Computed values

Formula	System	Theory	Remark	Electric quadrupole coupling constant C_Q of the O-17 nucleus [MHz]
amorphous InGaZnO4 of low density (4.75 g/cm³)	O atom (bonded to 2 In, 1 Ga and 1 Zn; 3.39 Å from the defect) at an O vacancy (charge 0; the missing O was bonded to 3 In and 1 Ga; nearest metals In at 1.6 Å, In at 2.2 Å, In at 2.5 Å, Ga at 2.6 Å and Zn at 3.4 Å)	LAK on r2SCAN geometries	such values missed their lab check; a learned potential made the glass	-3.18